{"compound": "bare Cu(100)", "system": "F atom (bonded to 2 Cu of the surface; F-surface Cu 2.05 to 2.10 Å; one of 2 alike) of reacted SF6 (split into F3S (with no bond to the surface) and 3 × F (on Cu)), coverage 0.99 per nm²", "method": "r2SCAN on r2SCAN+rVV10 geometries", "remark": "other products may be lower", "Bader charge of F (ground state) [e]": -0.70, "Bader charge of F (with the core hole, counting its charge) [e]": -0.06, "adsorbate's gain of Bader electrons with the core hole (which overstates the charge transfer)": 0.39}
{"compound": "gaseous In(acac)3", "system": "name: tris(acetylacetonato)indium", "method": "binary-encounter-Bethe (BEB) theory on G0W0 levels//ωB97X-D3(BJ)", "remark": "not checked against measurements", "electron energy at the peak of the ionization cross section [eV]": 80}
{"compound": "bare cubic TaN(100), distorted", "system": "surface Ta atom (bonded to 5 N, and to Cl and Mo of the adsorbate; 0.4 Å below the adsorbate-free surface's top heavy atom; one of 2 alike) beside intact adsorbed MoCl5, coverage 0.65 per nm²", "method": "RPBE ΔSCF on r2SCAN+rVV10 geometries", "remark": "its lab check passed, but had no case like this; the thin slab distorts; the surface is metastable, as it has a lower form; may be in another magnetic state; the slab is probably too thin, so it may be 0.4 eV off", "core-level Ta 4f7/2 binding-energy shift (relative to the substrate's own line) [eV]": 0.04}
{"compound": "SiO₂ film on the Si(001) substrate", "system": "O dangling bond (backed by one Si) with added OH (charge 0; 3.0 Å into the amorphous SiO2 from the interface; nearest its centre are O at 0.5 Å, H at 0.9 Å and O at 1.1 Å) in a stack", "method": "PBEsol on HSE06 geometries", "remark": "atoms' shifts narrowly missed their lab check; one small model of the interface", "initial-state O 1s binding-energy shift caused by the defect (one atom 1.1 Å from the defect's centre) [eV]": 1.45, "initial-state Si 2p binding-energy shift caused by the defect (one atom 2.2 Å from the defect's centre) [eV]": 0.17, "initial-state O 1s binding-energy shift caused by the defect (one atom 2.7 Å from the defect's centre) [eV]": 0.11, "initial-state O 1s binding-energy shift caused by the defect (one atom 2.8 Å from the defect's centre) [eV]": -0.26, "initial-state O 1s binding-energy shift caused by the defect (one atom 3.0 Å from the defect's centre) [eV]": 0.09, "initial-state O 1s binding-energy shift caused by the defect (one atom 3.1 Å from the defect's centre, the lower in value of 2 sorts there) [eV]": -0.08}
{"compound": "amorphous multicomponent oxide with In, Ga and Zn cations in a mole ratio of 1:4:1", "system": "O atom (bonded to 4 Ga; 3.67 Å from the defect) at interstitial H (charge -1; as a hydroxyl; nearest metals Zn at 2.3 Å, Ga at 2.3 Å, In at 2.5 Å, Ga at 2.8 Å and Ga at 3.0 Å)", "method": "r2SCAN", "remark": "not checked against measurements; a learned potential made the glass; metals trap two of the electrons, and in HSE06 such forms are almost never as stable as charge +1; without the cell's charged background, about 0.2 eV higher per unit of positive charge; with the core hole its sign may differ", "initial-state O 1s binding-energy shift (relative to its element's mean in the defect-free film) [eV]": -0.03, "initial-state O 1s binding-energy shift (relative to the same atom without the defect) [eV]": 0.16}
{"compound": "subsurface interstitial N under the Si/Ti-terminated Ti5Si3(0001) surface", "system": "the most weakly bound atom of an adsorbed layer of 4.2 N atoms/nm² (2 per cell), with the others left on the surface, most stable site up to 2.15 Å deep", "method": "BEEF-vdW on rescaled rev-vdW-DF2 geometries", "remark": "the same calculation in rev-vdW-DF2 missed its lab check on pure metals; reference state: metastable, as a structure with one of the layer's atoms under the surface lies lower", "energy relative to N on the surface [eV]": -2.38}
{"compound": "luzonite Ga₀.₇₅Al₀.₂₅As", "space_group": "P4̄3m", "system": "substitutional Br on the As site, chemically ordered alloy", "method": "r2SCAN with HSE06 band edges", "transition level above valence band (+2/0) [eV]": 1.39, "transition level below conduction band (+2/0) [eV]": 0.28}
{"compound": "amorphous indium zinc oxide with an atomic In:Zn ratio of 2:1", "system": "Zn atom (bonded to 4 O; 2.97 Å from the defect) at interstitial H (charge -1; as H on metal; nearest metals Zn at 1.7 Å, In at 1.9 Å, Zn at 2.8 Å, Zn at 3.0 Å and Zn at 3.4 Å)", "method": "r2SCAN", "remark": "such values missed their lab check; a learned potential made the glass; usually not the lowest form at this charge; includes a lasting rearrangement of the glass", "quadrupole coupling C_Q of ⁶⁷Zn [MHz]": 21.5, "field-gradient asymmetry η": 0.56}
{"compound": "amorphous WO3", "system": "reaction W-O + H2O → W-OH + H-O of one molecule with one W-O bond, at one 1.84 Å bond picked for a low product, with the attacked W bonded to 4 O, and the leaving O to 2 W at an angle of 122° to the bond, with the molecule beside it, before it reacts", "method": "r2SCAN+rVV10", "remark": "a learned potential made the glass; other bonds change too; its cells are open ones, with large voids", "Bader charge of the attacked W [e]": 2.97, "Bader charge of the leaving O [e]": -1.10, "Bader charge of the molecule's O [e]": -1.23, "Bader charge of the transferred H [e]": 0.68}
{"compound": "tetragonal (P42/nmc) HfO₂ co-doped with 6.25 at.% Ca and 6.25 at.% W (cation basis)", "system": "σ = 0, single SQS configuration, Hf₂₈Ca₂W₂O₆₄", "method": "HSE06 on r2SCAN+rVV10 geometries", "remark": "not checked against measurements; the tetragonal cell is distorted, and is tetragonal only on average", "theoretical band gap (counting any defect levels) [eV]": 4.29}
{"compound": "amorphous multicomponent oxide with In, Ga and Zn cations in a mole ratio of 1:3:6", "system": "O atom (bonded to 2 Ga and 1 Zn; 2.90 Å from the defect) at an O vacancy holding one H (charge +1; as H on metal; the missing O was bonded to 2 Ga and 1 Zn; nearest metals Ga at 1.8 Å, Ga at 1.8 Å, Zn at 2.6 Å, Zn at 3.2 Å and Ga at 3.4 Å)", "method": "r2SCAN", "remark": "such values missed their lab check; a learned potential made the glass", "quadrupole coupling C_Q of ¹⁷O [MHz]": 5.07, "field-gradient asymmetry η": 0.57}
{"compound": "baddeleyite (zirconium(IV) oxide)", "system": "H–C complex (Hᵢ–C(O)), charge +3, on the O site with 3 Zr at 2.05 to 2.16 Å, atom: Zr with 6 O at 2.09 to 2.17 Å and 1 C at 2.24 Å, 2.2 Å from the defect", "method": "r2SCAN", "Bader charge of Zr (ground state) [e]": 2.53, "change in the Bader charge of Zr (from the perfect crystal) [e]": -0.13}
{"compound": "HCOOH on F/Mo(321) at an F precoverage of 10.8 atoms/nm²", "system": "surface cell area 1.11 nm²", "method": "r2SCAN+rVV10//rev-vdW-DF2", "remark": "the same calculation in rev-vdW-DF2 missed its lab check on clean surfaces", "adsorption energy (negative if bound) [eV]": -0.82, "change in adsorption energy from the clean surface (positive if weaker) [eV]": 1.22}
{"compound": "wurtzite gallium mononitride", "space_group": "P6₃mc", "system": "Sc–Mn complex (Sc(Ga)–Mn(Ga)), charge +2, spin 1, about Cs symmetry, nucleus: Sc with 4 N at 2.04 to 2.14 Å, part of the defect, 3.18 Å from the atom with the most spin", "method": "HSE06", "remark": "transition-metal guests' couplings missed their lab check", "isotropic ⁴⁵Sc hyperfine coupling a [MHz]": 8.68, "axial ⁴⁵Sc hyperfine coupling b (A∥ = a + 2b) [MHz]": 0.82}
{"compound": "clean AlN(101̄0)", "system": "reaction H2 → H* + H* (dissociative adsorption), 0.93 nm² surface cell", "method": "r2SCAN+rVV10", "length of the new H-N bond in the product [Å]": 1.02, "length of the new H-Al bond in the product [Å]": 1.62}
{"compound": "ferroelectric orthorhombic hafnium(IV) oxide", "system": "substitutional Sc on the Hf site, charge 0, spin 1/2, about C1 symmetry, nucleus: O with 2 Hf at 2.02 to 2.11 Å and 1 Sc at 2.16 Å, 2.68 Å from the atom with the most spin", "method": "r2SCAN on HSE06 geometries", "remark": "a lower, rearranged state exists; the electron may be partly the host's own; the sign means little, as η is near 1", "quadrupole coupling eQVzz/h of ¹⁷O [MHz]": -0.74}
{"compound": "Sc in place of one Si atom 3.5 Å below the Ni-terminated δ-Ni2Si(100) surface", "system": "axes b < a < c", "method": "rev-vdW-DF2", "remark": "this method missed its lab check on pure metals; the clean slab may be magnetic", "substitution energy (Sc taken from solid Sc, Si returned to solid Si) [eV]": 0.78}
{"compound": "missing O atom near the interface of noncrystalline Al₂O₃ with the β-Ga₂O₃(2̄01) surface", "system": "1.1 Å into β-Ga₂O₃ from interface 1, site bonded to 3 Ga", "method": "TASK", "remark": "one site in one model; a metastable level in HSE06; not converged with the cell's size; the same calculation in HSE06 missed its lab check", "transition level above valence band of β-Ga2O3 (+2/+1) [eV]": 1.89}
{"compound": "Pca2₁ ZrO₂ with 12.5% Sc on cation sites, compensated by vacancies on 3.12% of O sites", "system": "(001) epitaxial film, +2% biaxial strain, alloy modeled by one Zr₂₈Sc₄O₆₂ SQS, polarization reversal of 32 formula units along the lowest path found without constraints", "method": "r2SCAN+rVV10", "remark": "the polar phase is strongly distorted", "volume per cation site (at the transition state) [Å³]": 34.77, "theoretical band gap (at the transition state) [eV]": 4.27}
{"compound": "aqueous cleavage of the Sn-O bond of Sn(OH)3-OGa(OH)2(H2O) (a cluster model of an oxide of In, Ga, Zn or Sn, such as IGZO or ITO) by water", "system": "neat H₂O, hydrolytic route, 3 added explicit H₂O", "method": "r2SCAN-D4/SMD//B3LYP-D4", "remark": "this method missed its lab check; the metal has fewer neighbors than in many solids, so may react far more easily than its film; the metal may hold too few waters; ωB97M-V's barriers on metals are below measured ones; forms with a further bridge, which can be much lower, were left out", "Gibbs energy barrier at 25 °C (largest rise from the reactants or any minimum reached first) [kJ/mol]": 53.2, "log10 of the Eyring rate per bond in s⁻¹ (25 °C, in pure water)": 3.5}
{"compound": "amorphous gallium zinc oxide with an atomic Ga:Zn ratio of 1:2", "system": "Ga atom (bonded to 4 O; 2.66 Å from the defect) at interstitial H (charge -1; as a hydroxyl; nearest metals Ga at 2.3 Å, Zn at 2.4 Å, Ga at 2.6 Å, Ga at 2.7 Å and Zn at 2.8 Å)", "method": "HSE06 on r2SCAN geometries", "remark": "such values missed their lab check; a learned potential made the glass; it may ionize in a larger cell; metals trap two of the electrons, and in HSE06 such forms are almost never as stable as charge +1", "quadrupole coupling C_Q of ⁷¹Ga [MHz]": -21.3}
{"compound": "gas-phase ligand-exchange reaction Ti(CH₃)Cl₃ + SiH₂I₂ → TiCl₃I + SiH₂ICH₃", "method": "ωB97X-D3(BJ)", "reaction entropy at 298 K and 1 bar [J/(mol K)]": -1.3, "zero-point contribution to the reaction enthalpy [kJ/mol]": 4.9}
{"compound": "clean MgO(100) surface", "system": "ordered monolayer of the amine C8H19N (R-NH2 → RNH2*, R = octyl), Γ = 4.55 molecules nm⁻², 2/cell", "method": "rev-vdW-DF2", "remark": "this kind of calculation missed its lab check; such changes were mostly too negative", "change in work function on coating (the step in the vacuum level, with no band bending) [eV]": -1.53}
{"compound": "rutile germanium(IV) oxide", "space_group": "P4₂/mnm", "system": "substitutional Cr on the Ge site, charge -1, spin 3/2, about D2h symmetry, nucleus: Ge with 6 O at 1.84 to 1.92 Å, 2.86 Å from the atom with the most spin, mean of 2 alike", "method": "HSE06", "remark": "the isotropic part lacks core polarization", "principal ⁷³Ge hyperfine value (smallest in size) [MHz]": -6.38, "principal ⁷³Ge hyperfine value (middle in size) [MHz]": -6.40, "principal ⁷³Ge hyperfine value (largest in size) [MHz]": -6.90}
{"compound": "hydroxylated (111) surface of bixbyite-type In₂O₃ with a bridging OH coverage of 3.4 nm⁻²", "system": "O atom (in C2H3O2; bonded to C, and to In of the surface; accepting an H bond from O) of reacted acetic acid (split into C2H3O2 (on In) and H (on O)), at a coverage of 0.56/nm²", "method": "PBEsol ΔSCF on r2SCAN+rVV10 geometries", "remark": "not checked against measurements; other products may be lower", "core-level O 1s binding-energy shift (relative to O bonded to C in gaseous AcOH) [eV]": -1.85}
{"compound": "the product complex of the gas-phase ligand exchange Al(CH3CH(CH3)O)(CH3)2 + Ga(CH3)3 → Al(CH3)3 + Ga(CH3CH(CH3)O)(CH3)2", "system": "singlet", "method": "ωB97X-D3(BJ)", "Ga-O distance (bond that the reaction forms) [Å]": 1.97, "Ga-O Mayer bond order (bond that the reaction forms)": 0.47}
{"compound": "AlH(CH₃)₂(ads) on Al₃Ti(110) (Al-term., 3.6 N(CH₃)₂/nm² preadsorbed)", "system": "surface cell area 1.4 nm²", "method": "rev-vdW-DF2", "remark": "this method missed its lab check on clean surfaces; the layer rearranges into a higher form than its reference, and a lower one may exist; an adsorbed state may be short-lived; it may split as it lands; it binds differently on the clean surface", "change in adsorption energy from the clean surface (positive if weaker) [eV]": 0.33}
{"compound": "atom of hydrogen bound to the silicon-terminated (101̄2) face of NbSi₂ already covered with 13.7 oxygen atoms per square nanometer", "system": "surface cell area 1.53 nm²", "method": "rev-vdW-DF2", "remark": "this method missed its lab check on clean surfaces; the surface itself rearranges; the layer rearranges into a lower form than its reference; may include a further rebuilding of the surface", "formation energy (against H2(g)) [eV]": -0.36, "change in adsorption energy from the clean surface (positive if weaker) [eV]": 0.09}
{"compound": "cubic boron nitride", "system": "substitutional Ti on the B site, charge 0, spin 1/2, about D2d symmetry, nucleus: Ti with 4 N at 1.85 Å, part of the defect and with the most spin", "method": "DD-PBE0 on HSE06 geometries", "remark": "transition-metal guests' couplings missed their lab check; much of the isotropic part may be the PAW potential's error; the orbital term is left out, and may be large", "isotropic ⁴⁷Ti hyperfine coupling a [MHz]": 32.5}
{"compound": "titanium(IV) oxide (TiO₂)", "space_group": "P4₂/mnm", "system": "rutile-type lattice, shear plane (001), shear direction [010], with relaxation of all other stresses", "method": "r2SCAN", "remark": "past the first instability in r2SCAN", "strain energy (at 3.5% shear strain) [meV/atom]": 5.1, "strain energy (at 7% shear strain) [meV/atom]": 20.4, "strain energy (at 10.5% shear strain) [meV/atom]": 46.1, "strain energy (at 14% shear strain) [meV/atom]": 82.1, "strain energy (at 17.5% shear strain) [meV/atom]": 128.4, "strain energy (at 21% shear strain) [meV/atom]": 184.7}
{"compound": "bare Pd(111)", "system": "C atom (in C2H6Al; bonded to 3 H and Al) of the adsorbed product of the step AlMe3 → AlMe2* + Me*, coverage 0.95 per nm²", "method": "r2SCAN on r2SCAN+rVV10 geometries", "remark": "the product may have lower forms", "Bader charge of C (ground state) [e]": -0.77, "Bader charge of C (with the core hole, counting its charge) [e]": -1.34, "adsorbate's gain of Bader electrons with the core hole (which overstates the charge transfer)": 0.58}
{"compound": "surface reaction SiH₃Cl* → SiH₂Cl* + H* over PtSi(011), Si-terminated, axes b < a < c, with a preadsorbed Si density of 15.8 per nm²", "system": "surface cell area 1.58 nm²", "method": "harmonic transition-state theory on optB88-vdW//rev-vdW-DF2", "remark": "the same calculation in rev-vdW-DF2 missed its lab check on clean surfaces' barriers; the surface itself rearranges; the layer rearranges into a lower form than its reference; an adsorbed state may be short-lived; the search may have missed a lower arrangement of the layer", "log10 of the backward rate constant in s⁻¹ (300 °C, per site at unit coverages)": -5.0}